TlBiS4 in Pcca, temperature: 900, bands: hse06; Boltzmann transport with scattering in proportion to the density of states (r²SCAN's bands fitted to HSE06's, with spin-orbit coupling); Seebeck coefficient S at 900 K and zero doping for a scattering rate proportional to the density of states: 274 μV K⁻¹
ordered PtSn₀.₅Si₀.₅Se in R3, temperature: 900, bands: hse06; Boltzmann transport with scattering in proportion to the density of states (r²SCAN's bands fitted to HSE06's, with spin-orbit coupling); Seebeck coefficient S at 900 K and zero doping for a scattering rate proportional to the density of states: 480 μV K⁻¹
TlGaTeS in Fmmm, temperature: 900, bands: hse06; Boltzmann transport with scattering in proportion to the density of states (r²SCAN's bands fitted to HSE06's, with spin-orbit coupling); Seebeck coefficient S at 900 K and zero doping for a scattering rate proportional to the density of states: -222 μV K⁻¹
ScGeSbTe₄ in Pnma, temperature: 900, bands: hse06; Boltzmann transport with scattering in proportion to the density of states (r²SCAN's bands fitted to HSE06's, with spin-orbit coupling); Seebeck coefficient S at 900 K and zero doping for a scattering rate proportional to the density of states: 192 μV K⁻¹
Zr7I6Br8 in R3, temperature: 900, bands: hse06; Boltzmann transport with scattering in proportion to the density of states (r²SCAN's bands fitted to HSE06's, with spin-orbit coupling); Seebeck coefficient S at 900 K and zero doping for a scattering rate proportional to the density of states: 352 μV K⁻¹